Calculated properties

formula & system & method & remark & distance from a substituted site to the nearest host atom in the film [angstrom] \\
\hline
La5ScZn4 & (110) film, about 8 Å thick, with Hg for the outermost Zn & PBEsol & doubtful: a label or description may not fit the structure that was computed & 3.126 \\
AuKBr₃ & (100)-oriented film, around 11 Å in thickness, indices relative to the ordered structure's axes, outermost Br exchanged for I & PBEsol & doubtful & 2.594 \\
CsAgBr2 & (100) film, about 10 Å thick, with Au for the outermost Ag & PBEsol & doubtful & 2.423 \\
Ag₅Zr₃ & (110)-oriented film, t ≈ 7 Å, outermost Ag atoms replaced with Au & PBEsol & doubtful: a label or description may not fit the structure that was computed & 2.793 \\
Fe₂BaH₆ & (101̄1)-oriented film, around 9 Å in thickness, indices relative to the ordered structure's axes, outermost H exchanged for Cl & PBEsol & - & 2.247 \\
La5Ir2Zn5 & (100) film, about 12 Å thick (on the ordered crystal's own axes), with Sm for the outermost La & PBEsol & doubtful: the cells may differ in a second way, such as a distortion that only some of them made, so their differences needn't come from the stated change & 2.929 \\
Zn₂AgPd₈ & (010)-oriented film, around 10 Å in thickness, indices relative to the ordered structure's axes, outermost Pd exchanged for Ni & PBEsol & doubtful: the cells may differ in a second way, such as a distortion that only some of them made, so their differences needn't come from the stated change & 2.398 \\
CsF₂ & (001)-oriented film, t ≈ 11 Å, outermost F atoms replaced with Cl & PBEsol & doubtful & 2.009 \\
In₃Au & (100)-oriented film, t ≈ 10 Å, outermost In atoms replaced with Ag & PBEsol & doubtful: the cells may differ in a second way, such as a distortion that only some of them made, so their differences needn't come from the stated change & 2.722 \\
Ag₂FeLa₅ & (010)-oriented film, around 12 Å in thickness, indices relative to the ordered structure's axes, outermost La exchanged for Ce & PBEsol & doubtful & 2.094 \\
PbS2 & (010) film, about 10 Å thick, with Mn for the outermost Pb & PBEsol & - & 2.382 \\
ZnSr & (001)-oriented film, t ≈ 12 Å, outermost Zn atoms replaced with Si & PBEsol & doubtful: the cells may differ in a second way, such as a distortion that only some of them made, so their differences needn't come from the stated change & 2.587 \\